Calculated properties

Compound & Case & Theory & Remark & Bader partial charge on the gallium atom [e] & Total Bader charge of the ligands [e] & Δz of the Ga atom (positive outward) [Å] & Shortest surface bond of the Ga atom [Å] & no. of Ga-surface bonds left \\
\hline
GaF3(01-12) (6-fold coordinated site) & top Ga atom (originally bonded to 6 F) carrying 2 C2H5 (the surface has 2 F fewer), 2.01 nm² surface cell & r2SCAN+rVV10 & a state may be metastable & 1.47 & -0.59 & 2.85 & 2.03 & 2 \\